Simulation summary

FrRb3I4 (Cmmm) by PET-MAD-S 1.6 (machine-learned potential) => bulk modulus B0 9 GPa
GaAlSeS (P3m1) by PET-OMAD-S+D3(BJ) (machine-learned potential) => bulk modulus B0 40 GPa
Nb5TaC3N3 (P3m1) by DFT (PBEsol) => bulk modulus B0 329 GPa
Zn5CdTe5Se (Cm) by Stillinger-Weber (force field) => bulk modulus B0 55 GPa
AgCu2Al (Ama2) by DFT (PBEsol) => bulk modulus B0 139 GPa
SrTi2Ir3 (P4/mmm) by DFT (PBEsol) => bulk modulus B0 147 GPa
Ba4Zn4SiGePb2 (Imm2) by SevenNet-l3i5 (machine-learned potential) => bulk modulus B0 33 GPa
Mn3WV8 (P-4m2) by DFT (PBEsol) => bulk modulus B0 187 GPa
V6IrNi (Pm-3) by DFT (PBEsol) => bulk modulus B0 237 GPa
ordered Mg0.25Zn0.75Se (P-43m) by PET-OMat-S (machine-learned potential) => bulk modulus B0 53 GPa
SrRu2Si2 (I4/mmm) by PET-OMAD-S (machine-learned potential) => bulk modulus B0 94 GPa
PdSnSe4 (C2/m) by rVV10 => bulk modulus B0 46 GPa
Y4ScInN6 (Pm) by PET-MAD-S 1.6 (machine-learned potential) => bulk modulus B0 158 GPa
TaNbSi2C4 (P3m1) by PET-OMat-S (machine-learned potential) => bulk modulus B0 187 GPa
ScPt2Zn3 (P6/mmm) by HISS => bulk modulus B0 144 GPa
Sr3SnSe4 (Cmmm) by DFT (PBEsol) => bulk modulus B0 48 GPa
NaCdAs (F-43m) by DFT (PBEsol) => bulk modulus B0 45 GPa
BaYPd2P2 (P-3m1) by DFT (PBEsol) => bulk modulus B0 97 GPa
NaLi2YAs2 (P-3m1) by DFT (PBEsol) => bulk modulus B0 46 GPa
InGa5Se5S (Cm) by PET-OMAD-S+D3(BJ) (machine-learned potential) => bulk modulus B0 38 GPa
NbRh3Ga2 (P4/mmm) by PET-OMat-S (machine-learned potential) => bulk modulus B0 195 GPa
diamond-cubic germanium by DFT (r2SCAN) => bulk modulus B0 71 GPa [measured: bulk modulus = 75 GPa (diamond, 300 K)]
W2V3MoCr2 (I4mm) by hybrid DFT (HSE06) => bulk modulus B0 267 GPa
Nb3Cu (Pm-3n) by DFT (PBEsol) => bulk modulus B0 184 GPa
Ti4Ru3Al (Pmmm) by DFT (PBEsol) => bulk modulus B0 200 GPa
BaTiTa2O8 (P-3m1) by PET-OMAD-S (machine-learned potential) => bulk modulus B0 69 GPa
HfNbCN (P4/mmm) by PET-OMAD-S (machine-learned potential) => bulk modulus B0 259 GPa
YTiPt (P4/nmm) by DFT (PBEsol) => bulk modulus B0 113 GPa
ordered Ga0.4Al0.6N (Imm2) by DFT (r2SCAN) => bulk modulus B0 206 GPa
Sr2BiSbO6 (C2/m) by DFT (PBEsol) => bulk modulus B0 130 GPa
V4ZnAlN2 (P-6m2) by DFT (PBEsol) => bulk modulus B0 187 GPa
Sn6S3Te2Se (Cm) by PET-MAD-S 1.6 (machine-learned potential) => bulk modulus B0 27 GPa